Simulation summary

elementary step *MoH → *Mo + *H on the Si-terminated (110) surface of Mo₃Si by harmonic transition-state theory on r2SCAN+rVV10//rev-vdW-DF2 (remark: the same calculation in rev-vdW-DF2 missed its lab check on barriers) => log10 k_fwd (s⁻¹) at 200 °C 8.1, log10 k_fwd (s⁻¹) at 300 °C 9.1, log10 k_fwd (s⁻¹) at 400 °C 9.7, log10 of the site-normalized backward rate constant in s⁻¹ at unit coverages, 300 °C 11.9
the aqueous cleavage of the Si-N bond of Si(NH2)2F-NHSiH3 (a cluster model of silicon nitride) by H3PO4, 2 further explicit waters, etchant at 1 mol/L, associative path by ωB97M-V/C-PCM//B3LYP-D4 (remark: this method missed its lab check) => Gibbs free energy of the reactant complex relative to the separated reactants at 25 °C 8.4 kJ/mol, ΔG‡(TS1) vs. separated reactants (Si–O formation, 25 °C) 9.9 kJ/mol, free-energy difference at 25 °C (first intermediate, an adduct, minus separated reactants) -41.0 kJ/mol, relative Gibbs energy of TS2 (2 H transfers, 25 °C, separated reactants = 0) -17.4 kJ/mol, ΔG(IM2) relative to isolated reactants (adduct, T = 25 °C) -52.6 kJ/mol, G_rel of the 3rd TS (Si-O bond-forming step, T = 25 °C, zero at separated reactants) -38.5 kJ/mol
OH/H-terminated Si(100)-(2×1) (one of each per dimer, all OH on the same side of the dimer row), band of the antisymmetric C-H stretch of CH3 bonded to N (the higher in wavenumber of 2 such; 2 modes per cell) at the reacting site after the step O-H* + Hf(NEtMe)4 → O-Hf(NEtMe)3* + HNEtMe, 1.2 nm² cell by rev-vdW-DF2 (remark: not checked against measurements; the product may have lower forms) => out-of-plane IR intensity per cell 46 km/mol
the gas-phase reaction Pt(guan)2 → Pt(guan) + guan, guan: N,N'-diisopropyl-2-dimethylamidoguanidinato by r2SCAN-D4//PBE0-D3(BJ) (remark: not checked against measurements) => bond dissociation enthalpy at 298 K 439.0 kJ/mol
clean (100) surface of TiN, O atom (bonded to C, and to Ti of the surface) of intact adsorbed HCOOH, coverage 0.86 per nm² by PBEsol ΔSCF on r2SCAN+rVV10 geometries (remark: not checked against measurements; at best metastable, as a reacted form is lower) => ΔBE(O 1s) vs. O bonded to C in HCOOH(g) (adsorbate-free surface work function Φ added) -3.46 eV
surface dissociation step HN(CH₃)₂* + * → N(CH₃)₂* + H* on Hf/N-terminated HfN(100) by r2SCAN+rVV10//rev-vdW-DF2 (remark: not checked against measurements; the program warned about an electronic state) => reaction energy E_rxn, non-interacting separate adsorbates -0.72 eV
Ce in place of Hf at the head-to-tail 90° domain wall on (011) in polar orthorhombic (Pca21) HfO2, a twin that exchanges b and c, by the operation (a,c,b), charge 0, defect at (0, 0, 0) of the non-polar parent's cell, one defect per 74 Å² of wall, wall moving with oxygen staying in its cation tetrahedron by r2SCAN+rVV10 (remark: not checked against measurements) => clean-wall barrier for an equal wall area 0.069 eV
electron-induced dipolar dissociation of gaseous TaO(NH₂)₂ into TaO(NH₂)⁺ and NH₂⁻ by B2GP-PLYP-D3(BJ)//ωB97X-D3(BJ) (remark: not checked against measurements) => minimum energy thermochemically required for the reaction at 0 K 11.08 eV
bare Mo(110) substrate, ordered monolayer of the alkyne C20H38 (R-C≡CH → RCC* + ½ H2, R = octadecyl), 4.77 molecules per nm², 1 per cell by optB88-vdW on rev-vdW-DF2 geometries (remark: not checked against measurements; noisy by about 0.05 eV) => work function of the surface without the monolayer 4.85 eV
As substituting for Si at the coincidence interface of Si-terminated CoSi2(111) with Ti(0001), one solute atom per 0.86 nm², matched at 7:12 surface cells, rotated by 10.9°, Ti strained by -2.2% and -2.2% by r²SCAN (remark: not checked against measurements; an idealized interface, with no sites tried inside the Ti; the partner has distorted; the host has moments that may be an artifact; the interface was relaxed in a higher electronic state) => impurity segregation energy at the most favourable site with respect to a substitutional lattice site in bulk CoSi₂ (negative = exothermic) -0.71 eV
bare Ru(0001), reaction Hf(NMe2)4 → C8H23HfN4* + H* (by C-H scission; Hf(NMe2)4 = tetrakis(dimethylamido)hafnium) at a full inhibitor layer of trichloro(propyl)silane (bound by Si(nPr)Cl3 → SiC3H7Cl* + 2 Cl*; 1.3 per nm²), less one molecule per cell,, 1.57 nm² cell by r2SCAN+rVV10 (remark: not checked against measurements; the inhibitors move aside, over an unknown barrier) => transition-state energy relative to the separated reactants -3.56 eV, reaction barrier from the adsorbed state 0.49 eV, inhibitor-induced shift in transition-state energy (inhibited minus uninhibited surface, each at its best site) 0.01 eV, ΔE, separated reactants → adsorbed products -4.51 eV
atomic N adsorbed on bare NiAl(110), coverage 1.08 per nm² by RPBE (remark: the same calculation in r2SCAN+rVV10 missed its lab check; a bond of the surface opens) => adsorption energy, defined as E(adsorbate/surface) − E(surface) − E(free adsorbate) -4.98 eV, adsorption energy referenced to half a gas-phase N₂ molecule 0.09 eV